amorphous SiO<sub>2</sub> slab bearing 4.1 OH per square nanometer of surface, band of the torsion of OH bonded to Si (one mode per cell) at the reacting site after the step O-H* + O-MoOCl3* → (O)2MoOCl2* + HCl (earlier: MoOCl4 binds at O-H and loses Cl as HCl), 1.5 nm² supercell
functional: r2SCAN+rVV10
remark: such values missed their lab check in r2SCAN+rVV10; one small patch, and a learned potential made the glass; the product may have lower forms; less sure, as it couples to atoms that were held
harmonic frequency: 475 cm-1
harmonic band position after H → D exchange: 363 cm-1